{"compound": "HCHO(ads) → HCO(ads) + H(ads) on chd-precovered (1.9 nm⁻²) Ru(0001)", "system": "1.59 nm² cell, chd: 1,3-cyclohexadiene", "method": "RPBE//rev-vdW-DF2", "reaction barrier measured from the adsorbed reactant [eV]": 0.05}
{"compound": "CH3CO* → CH3C* + O* on the Al-terminated NiAl(100) surface", "method": "rev-vdW-DF2", "remark": "this method missed its lab check", "reaction barrier measured from the adsorbed reactant [eV]": 0.37}
{"compound": "CHCCCHCHC* → CCHCHC* + CHC* on Rh(211) precovered with 5.6 O atoms/nm²", "system": "1.07 nm² cell", "method": "rev-vdW-DF2", "remark": "this method missed its lab check on clean surfaces' barriers; the layer rearranges into a higher form than its reference, and a lower one may exist; the search may have missed a lower arrangement of the layer", "reaction barrier measured from the adsorbed reactant [eV]": 1.09, "ETS − E(separately adsorbed products) [eV]": 1.57, "transition-state energy relative to that on the clean surface, both referenced to the gas phase [eV]": 1.15}
{"compound": "bond scission (CH3)2NNH2(a) → CH3N(CH2)NH2(a) + H(a) on Mo(110) with an ethylbenzene adlayer of 1.7 molecules/nm²", "system": "1.75 nm² cell, PhEt: ethylbenzene", "method": "optB88-vdW//rev-vdW-DF2", "remark": "the same calculation in rev-vdW-DF2 missed its lab check on clean surfaces' barriers; the search may have missed a lower arrangement of the layer", "reaction barrier measured from the adsorbed reactant [eV]": 0.44}
{"compound": "elementary reaction cyclo[CH(SiI2)CHCHCHCH]_ads → cyclo[CH(SiI)CHCHCHCH]_ads + I_ads over Si-terminated hex-MoSi2(10-11)", "method": "optB88-vdW//rev-vdW-DF2", "remark": "the same calculation in rev-vdW-DF2 missed its lab check; the surface itself rearranges; the saddle has no imaginary mode on a rigid slab; the barrier may be too low, as DFT didn't follow the whole path", "reaction barrier measured from the adsorbed reactant [eV]": 0.13}
{"compound": "step cyclo[C(CH2CH3)(SiI3)CHCHCHCH]* → (C5H4Et)* + SiI3* on Ni/Si-terminated NiSi(010) (axes b < a < c)", "method": "rev-vdW-DF2", "remark": "this method missed its lab check; the surface itself rearranges", "reaction barrier measured from the adsorbed reactant [eV]": 0.60, "saddle-point energy with respect to the gaseous reactant [eV]": -1.58}
{"compound": "elementary step CH3OH* → CH3O* + H* on CO-covered Ir(111) with 3.9 preadsorbed CO per nm²", "system": "1.03 nm² cell", "method": "rev-vdW-DF2", "remark": "this method missed its lab check on clean surfaces' barriers", "reaction barrier measured from the adsorbed reactant [eV]": 0.73, "ETS − E(separately adsorbed products) [eV]": 0.43, "transition-state energy relative to that on the clean surface, both referenced to the gas phase [eV]": 0.15}
{"compound": "reaction Hf(cyclo[CCHCHCHCH])Cp(NH)* → Hf(cyclo[CCHCHCHCH])(NH)* + (Cp)* on Hf/N-terminated HfN(100)", "method": "r²SCAN+rVV10//rev-vdW-DF2", "remark": "the same calculation in rev-vdW-DF2 missed its lab check", "reaction barrier measured from the adsorbed reactant [eV]": 0.76}